Simulation summary

1. purple plague (AuAl2) [Fm-3m], (110) surface: DFT-r2SCAN surface formation energy 1.33 J/m^2